First-principles data

When a free pair of neutral copper and palladium atoms (lowest-energy state found, with respect to the isolated atoms) is calculated with scalar-relativistic LDA (remark: not checked against measurements), the potential energy of interaction with the atoms 0.7 Å apart is 586.3 eV, the potential energy of interaction with the atoms 0.8 Å apart is 345.1 eV, the potential energy of interaction with the atoms 0.9 Å apart is 211.5 eV, the potential energy of interaction with the atoms 1 Å apart is 131.4 eV, the potential energy of interaction with the atoms 1.1 Å apart is 81.62 eV and the potential energy of interaction with the atoms 1.2 Å apart is 50.38 eV.
We ran scalar-relativistic Hartree-Fock on a free pair of neutral zinc and rhodium atoms (lowest-energy state found, with respect to the isolated atoms) (remark: not checked against measurements) and found that its potential energy of interaction with the atoms 2.2 Å apart is 0.813 eV.
When a free pair of neutral chromium and tin atoms (lowest-energy state found, with respect to the isolated atoms) is calculated with scalar-relativistic r2SCAN (remark: not checked against measurements), the potential energy of interaction with the atoms 0.3 Å apart is 7751.3 eV, the potential energy of interaction with the atoms 0.35 Å apart is 5222.5 eV, the potential energy of interaction with the atoms 0.4 Å apart is 3653.3 eV, the potential energy of interaction with the atoms 0.45 Å apart is 2644.0 eV, the potential energy of interaction with the atoms 0.5 Å apart is 1954.2 eV and the potential energy of interaction with the atoms 0.6 Å apart is 1059.7 eV.
When an isolated neutral Ir–Ir atom pair (lowest-energy state found, with respect to the isolated atoms) is calculated with scalar-relativistic r2SCAN (remark: not checked against measurements; lacks spin-orbit coupling, which matters here), the potential energy of interaction with the atoms 1.1 Å apart is 185.9 eV, the potential energy of interaction with the atoms 1.2 Å apart is 111.8 eV, the potential energy of interaction with the atoms 1.3 Å apart is 66.30 eV, the potential energy of interaction with the atoms 1.4 Å apart is 38.32 eV, the potential energy of interaction with the atoms 1.5 Å apart is 21.14 eV and the potential energy of interaction with the atoms 1.6 Å apart is 10.66 eV.